{"formula": "In1 N3 W1", "sg": "Pmc2_1", "case": "(001) plane strained biaxially by +2%", "xc": "HSE06+BSE", "median ħω of optical transitions [eV]": 4.413}
{"formula": "O2 Se1", "sg": "Pmc2_1", "xc": "r2SCAN+D4", "median ħω of optical transitions [eV]": 7.498}
{"formula": "Pt1 Se4 Sn1", "sg": "C2/m", "xc": "LDA", "median ħω of optical transitions [eV]": 2.431}
{"formula": "Cl3 O1 P1", "sg": "Pmn2_1", "case": "at 4.5 GPa", "xc": "OFR2", "median ħω of optical transitions [eV]": 10.10}
{"formula": "brookite TiO2", "sg": "Pbca", "xc": "TPSS", "median ħω of optical transitions [eV]": 5.091}
{"formula": "SrSbAsO6", "sg": "P-31c", "xc": "HSE06", "median ħω of optical transitions [eV]": 11.97}
{"formula": "Ca2 Cd1 Se4 Zn1", "sg": "Amm2", "xc": "BEEF-vdW", "median ħω of optical transitions [eV]": 4.963, "energy relative to the ordered I-42m structure [meV atom⁻¹]": 8.941}
{"formula": "Ca2 Se4 Sn1", "sg": "Cmmm", "xc": "G0W0+BSE", "median ħω of optical transitions [eV]": 5.743}
{"formula": "PbSnO3", "sg": "R3c", "xc": "HSE06", "median ħω of optical transitions [eV]": 7.869}
{"formula": "Cd1 S1 Se1 Sn1", "sg": "P2/m", "xc": "r2SCAN", "median ħω of optical transitions [eV]": 3.183}
{"formula": "Ca2 Ge1 O6 Sn1", "sg": "I4/m", "xc": "r2SCAN", "median ħω of optical transitions [eV]": 9.456}
{"formula": "α-TeO2", "case": "(001) plane strained biaxially by +3%", "xc": "r2SCAN", "median ħω of optical transitions [eV]": 6.378, "total energy per atom referenced to zero strain [meV atom⁻¹]": 6.111, "mean in-plane stress σ∥ (positive = tensile) [GPa]": 2.328}
{"formula": "Y3GaO6", "sg": "Cmc21", "case": "at 10 GPa", "xc": "mBJ", "median ħω of optical transitions [eV]": 10.72}
{"formula": "NaAgC2N2", "sg": "R-3m", "xc": "LAK", "median ħω of optical transitions [eV]": 7.953}
{"formula": "antifluorite Mg2Ge", "xc": "PBEsol", "median ħω of optical transitions [eV]": 2.730}
{"formula": "C1 O2", "sg": "R-3m", "case": "at 0.5 GPa", "xc": "HSE06+BSE", "median ħω of optical transitions [eV]": 11.07}
{"formula": "Bi1 Mg1 N4 Sb1 Zn1", "sg": "Pc", "case": "(001) plane strained biaxially by +1%", "xc": "r2SCAN", "median ħω of optical transitions [eV]": 4.766, "total energy per atom referenced to zero strain [meV atom⁻¹]": 0.549, "mean in-plane stress σ∥ (positive = tensile) [GPa]": 0.720}
{"formula": "Ca2 Mg1 Mo1 O6", "sg": "C2/m", "xc": "PBEsol", "remark": "doubtful", "median ħω of optical transitions [eV]": 7.125, "hole conductivity effective mass (directional harmonic mean) [m_0]": 2.173}
{"formula": "As1 S3 Sc3", "sg": "Cm", "xc": "v2-sregTM", "median ħω of optical transitions [eV]": 4.582}
{"formula": "As2 O6 Se1", "sg": "Ccce", "xc": "TASK", "median ħω of optical transitions [eV]": 6.487}
{"formula": "chalcopyrite AgAlSe2", "case": "ε = +1.6% along [110], all other strain components zero", "xc": "PBEsol", "median ħω of optical transitions [eV]": 4.852, "total energy per atom referenced to zero strain [meV atom⁻¹]": 1.759, "applied uniaxial stress (σ > 0 for tension) [GPa]": 1.486}
{"formula": "Al1 In4 P4 Sb1", "sg": "Imm2", "case": "at 4 GPa", "xc": "r2SCAN", "median ħω of optical transitions [eV]": 4.480}
{"formula": "Sb2S3", "sg": "P21/m", "xc": "r2SCAN+D3(BJ)", "median ħω of optical transitions [eV]": 3.106}
{"formula": "ZnGa2S2TeSe", "sg": "P1", "case": "+0.8% uniaxial strain along [001]", "xc": "r2SCAN", "median ħω of optical transitions [eV]": 5.530, "total energy per atom referenced to zero strain [meV atom⁻¹]": 0.338, "applied uniaxial stress (σ > 0 for tension) [GPa]": 0.629}
{"formula": "SrN6", "sg": "P21/m", "case": "+1% uniaxial strain along [100]", "xc": "r2SCAN", "median ħω of optical transitions [eV]": 6.170, "total energy per atom referenced to zero strain [meV atom⁻¹]": 0.227, "applied uniaxial stress (σ > 0 for tension) [GPa]": 0.713}
{"formula": "Ge1 I1 O6 Sc1", "sg": "P312", "case": "in the ScPbIO6 lattice", "xc": "LDA", "median ħω of optical transitions [eV]": 5.923}
{"formula": "cubic GeTe", "sg": "Fm-3m", "xc": "r2SCAN+rVV10", "median ħω of optical transitions [eV]": 1.218}
{"formula": "Br3 I3 K2 S1", "sg": "Fmm2", "xc": "PBEsol", "median ħω of optical transitions [eV]": 2.546}
{"formula": "Ruddlesden-Popper Ba2ZrO4", "xc": "PBEsol", "median ħω of optical transitions [eV]": 8.079}
{"formula": "Bi2 Ca2 O7", "sg": "C2/m", "xc": "PBEsol", "median ħω of optical transitions [eV]": 4.433}
{"formula": "O10 Sr4 Zr3", "sg": "I4/mmm", "xc": "r2SCAN", "median ħω of optical transitions [eV]": 8.914}
{"formula": "B1 Mg3 N3", "sg": "P4/mmm", "case": "(001) plane strained biaxially by -1%", "xc": "r2SCAN", "median ħω of optical transitions [eV]": 7.910, "total energy per atom referenced to zero strain [meV atom⁻¹]": 2.187, "mean in-plane stress σ∥ (positive = tensile) [GPa]": -3.133}